Sc2Ir5B4 (Fmmm, orthorhombic) by r2SCAN meta-GGA -> absorption cross section per unit volume of a small sphere in water from 400 to 700 nm 12 μm²/μm³, absorption cross section per unit volume of a small sphere in water from 700 to 1350 nm 4.1 μm²/μm³
WMnCo2 (P4/mmm, tetragonal) by r2SCAN meta-GGA -> absorption cross section per unit volume of a small sphere in water from 400 to 700 nm 8.2 μm²/μm³, absorption cross section per unit volume of a small sphere in water from 700 to 1350 nm 4.7 μm²/μm³
Zr3Cu4Sn4 (I-42m, tetragonal) by r2SCAN meta-GGA -> absorption cross section per unit volume of a small sphere in water from 400 to 700 nm 13 μm²/μm³, absorption cross section per unit volume of a small sphere in water from 700 to 1350 nm 3.1 μm²/μm³
La3RhAg2In3 (P-62m) by r2SCAN meta-GGA -> absorption cross section per unit volume of a small sphere in water from 400 to 700 nm 18 μm²/μm³, absorption cross section per unit volume of a small sphere in water from 700 to 1350 nm 6.2 μm²/μm³
InSn2S4 (Cmmm) by r2SCAN meta-GGA -> absorption cross section per unit volume of a small sphere in water from 400 to 700 nm 11 μm²/μm³, absorption cross section per unit volume of a small sphere in water from 700 to 1350 nm 9.6 μm²/μm³
Ta2NbW3Mo6 (Immm, orthorhombic) by r2SCAN meta-GGA -> absorption cross section per unit volume of a small sphere in water from 400 to 700 nm 11 μm²/μm³, absorption cross section per unit volume of a small sphere in water from 700 to 1350 nm 3.9 μm²/μm³
MgPtIn (P-62m, hexagonal) by r2SCAN meta-GGA -> absorption cross section per unit volume of a small sphere in water from 400 to 700 nm 21 μm²/μm³, absorption cross section per unit volume of a small sphere in water from 700 to 1350 nm 2.5 μm²/μm³
ThRh2Ga (P6_3/mmc, hexagonal) by r2SCAN meta-GGA -> absorption cross section per unit volume of a small sphere in water from 400 to 700 nm 16 μm²/μm³, absorption cross section per unit volume of a small sphere in water from 700 to 1350 nm 5.6 μm²/μm³